{"compound": "AlP", "space_group": "P4₂/mnm", "lab value": "AlP (cubic, F-43m): density = 2.4 g/cm³ (300 K); AlP (zincblende, F-43m): cohesive energy = 4.2 eV per atom", "method": "DFT (r2SCAN)", "ρ_calc [g/cc]": 2.24, "E_compound − E_competing phases [meV/atom]": 72, "atomization energy per atom [eV per atom]": 4.16}
{"compound": "Cs₂HgCd₄SnSe₈", "space_group": "C2/c", "method": "hybrid DFT (HSE06)", "calculated bandgap energy [eV]": 1.7}
{"compound": "K₂NiF₅", "space_group": "P4/mmm", "method": "r2SCAN+U", "ΔHf [eV per atom]": -2.6}
{"compound": "rock salt MgO", "system": "temperature: 300", "lab value": "thermal conductivity = 34.3 W/(m K) (ceramic, 293 K, 3-7% porosity)", "method": "r2SCAN+rVV10", "largest eigenvalue of κ_lat (r2SCAN, phonon BTE, T = 300 K) [W m-1 K-1]": 62.66, "isotopically pure average lattice thermal conductivity at 300 K (r2SCAN, BTE) [W m-1 K-1]": 72.33, "four-phonon (4ph) share of scattering among the phonons responsible for heat transport at 300 K from the Peierls–Boltzmann equation in r2SCAN [%]": 10.0, "phonon mean free path at 50% cumulative lattice thermal conductivity at 300 K (BTE, r2SCAN) [nm]": 44.8, "r2SCAN-BTE κl ∥ a at 300 K [W m-1 K-1]": 62.66, "κL along b at 300 K (r2SCAN, phonon BTE) [W m-1 K-1]": 62.66}